First-principles data

## Ir3Ga2Al (P4/mmm), +1.5% biaxial strain in the (001) plane, other dimensions held
hybrid DFT (HSE06) results
lowest optical phonon at the zone centre (negative if imaginary): 67.66 cm⁻¹

## LuLi2GaS4 (I-4)
DFT (r2SCAN) results
lowest optical phonon at the zone centre (negative if imaginary): 91.61 cm⁻¹
mean electronic relative permittivity: 4.261
long-wavelength refractive index (mean over directions): 2.064
birefringence (extraordinary less ordinary index): 0.051

## PtSe (No. 160)
DFT-PBEsol results
lowest optical phonon at the zone centre (negative if imaginary): 79.65 cm⁻¹

## ZrRu2Zn (P4/mmm)
hybrid DFT (HSE06) results
lowest optical phonon at the zone centre (negative if imaginary): 91.97 cm⁻¹